ordered W₀.₅Mo₀.₅O₃ (P4mm, No. 99) was studied in GGA-PBEsol (remark: without LO-TO splitting), where its top zone-centre optical mode equals 1009 cm⁻¹.
ordered RbSrCl₁.₅I₁.₅ (Pmmm, No. 47) was studied in rev-vdW-DF2, where its ΔH_f equals -2.1 eV/atom.
Mo4InS8 (F-43m) was studied in GGA-PBEsol (remark: doubtful), where its DOS within ~0.4 eV of E_F equals 0.375 states/eV per atom and its spin polarization ratio near the Fermi energy equals -16.72 %.
SiC3O8 (P3m1) was studied in GGA-PBE, where its conduction-band effective mass equals 0.80 m0.